non-crystalline InGaZnO4, Ga atom (bonded to 4 O; 2.65 Å from the defect) at interstitial H (charge +1; as a hydroxyl; nearest metals Zn at 2.3 Å, Ga at 2.5 Å, Zn at 2.6 Å, Ga at 2.7 Å and Zn at 3.4 Å)
functional: r²SCAN
remark: not checked against measurements; a learned potential made the glass; without the cell's charged background, about 0.2 eV higher per unit of positive charge; with the core hole its sign may differ
initial-state Ga 1s binding energy relative to the average for gallium in the defect-free film: 0.04 eV
initial-state Ga 1s core-level shift (CLS) from the same atom's binding energy in the pristine structure: 0.24 eV

MgO, K interstitial defect (K_i)
functional: DD-RSH-CAM
remark: a lower state may be missing; this method missed its lab check
most positive thermodynamically stable charge state: 1 e
lower end of the stable charge-state range: 0.00 e

first transition state in the aqueous cleavage of the Si-O bond of Si(CH3)3-OSiH3 (a cluster model of a low-k organosilicate) by HF, 3 further explicit waters, etchant at 1 mol/L, associative path; at this point: Si-F forms and 2 H transfers
functional: ωB97M-V/SMD//B3LYP-D4
Wiberg bond index (WBI) for the Si-O bond to the departing group: 0.49
intrinsic atomic orbital partial charge on the central silicon atom: 1.53 e
leaving O atom charge (IAO): -1.01 e
Wiberg index for the partially formed Si-F bond: 0.27

Cl-decorated O vacancy near the interface of amorphous HfO2 on amorphous InGaZn4O7, distance from interface 1 into the amorphous HfO2: 0.2 Å
functional: HSE
remark: one site in one model
net spin polarization N↑ − N↓ in charge state +1: 0.00 μ_B
Cl–Zn bond length, the shortest bond of the Cl atom, in charge state +1: 2.408 Å
Q(Cl) from IAO analysis, charge state +1: -0.33 e

one Li adatom on free-standing monolayer 1H-MoS2 with a 21.8° pentagon/heptagon tilt grain boundary (S-S bonded)
functional: RPBE on r²SCAN+rVV10 geometries
remark: the same calculation in r2SCAN+rVV10 missed its lab check
binding strength at the deepest site, measured from the isolated atom (positive if bound): 2.48 eV
transition-state energy for penetration relative to the free atom: -1.53 eV
energy of the lowest-energy site referenced to the adatom on the pristine sheet: -1.07 eV
energy change from an adatom on the pristine sheet to the transition state for crossing the sheet: -0.12 eV

thermal ALD of TiSi2 on Si-terminated C54-TiSi2(111) from Ti(C6H6)2, then SiH2I2, doses: 10 Pa for 2 s then 100 Pa for 10 s, with 5 s purges
functional: a mean-field microkinetic model on r²SCAN+rVV10//rev-vdW-DF2 (worse than guessing on published processes)
remark: this model missed its lab check; the model has no sink for the precursor's carbon, so any that stays limits growth; saturation is unsure, as dense layers rebuild the surface; no growth of TiSi2, with solid SiC favoured; that may be false, as this functional puts deposition too far uphill; not yet steady
net growth per cycle (GPC) of Si at 200 °C: 0.021 atoms/nm²
net growth per cycle (GPC) of Ti at 200 °C: 0.010 atoms/nm²

H_i defect in amorphous In-Ga-Zn oxide, cation ratio In:Ga:Zn = 5:1:6, 162-atom model no. 6, E_F = E_CBM, chemical potential from ½H2
functional: HSE06 (relaxed in HSE06)
remark: a learned potential made the glass; not checked against measurements; includes a lasting rearrangement of the glass
most-stable-site formation energy (charge -1, OH plus two adjacent trapped electrons): 0.38 eV

amorphous indium gallium oxide with an atomic In:Ga ratio of 2:1, In atom (bonded to 6 O; 3.48 Å from the defect) at interstitial H (charge -1; as H on metal; nearest metals In at 1.9 Å, In at 2.0 Å, In at 2.4 Å, Ga at 2.7 Å and Ga at 3.2 Å)
functional: LAK on r²SCAN geometries
remark: such values missed their lab check, which had only other elements; a learned potential made the glass; usually not the lowest form at this charge
¹¹⁵In nuclear quadrupole coupling constant (C_Q): 228 MHz

diamond cubic Si (space group Fd-3m), B on Si's site next to Zn on Si's site, net spin 1 μB at charge 0 and 0 μB at charge -1
functional: DD-r²SCAN
remark: the spin is unsure
trap level E_t − E_v (-1/0): 0.23 eV
trap depth E_c − E_t (-1/0): 0.92 eV

hydroxyl-covered monoclinic HfO2(001) with a bridging OH density of 7.6 × 10¹⁴ cm⁻², surface O atom (bonded to H and 2 Hf; accepting an H bond from O, donating an H bond to O; 0.2 Å below the adsorbate-free surface's top heavy atom) beside reacted acetylacetone (enol) (split into C5H7O2 (on Hf) and H (on O)), surface coverage 0.95 nm⁻²
functional: r²SCAN on r²SCAN+rVV10 geometries
remark: other products may be lower
net Bader charge of the oxygen atom in the ground state: -1.36 e
Bader charge of O with the core hole (hole charge included): -0.86 e

antiferrodistortive SrTiO3, Ti vacancy (V_Ti), charge -1, spin 1/2, about C1 symmetry, nucleus: O with 1 O at 1.32 Å, 1 Ti at 2.39 Å and 4 Sr at 2.74 to 2.84 Å, 1.32 Å from the atom with the most spin
functional: r²SCAN on HSE06 geometries
remark: this charge is never the stable one; the state is in doubt; some of the distortion may be the host's own; the sign means little, as η is near 1
quadrupolar coupling constant χ of oxygen-17: 14.5 MHz

near-interface Ge_Ga with added H in a-SiO2/a-InGaZnO4 (model 2), distance from interface 1 into the amorphous InGaZnO4: 4.1 Å
functional: HISS
remark: one site in one model; not checked against measurements
reaction energy of passivation with H2 as the atomic reservoir, E_F at midgap of amorphous InGaZnO4 (negative if exothermic): -1.75 eV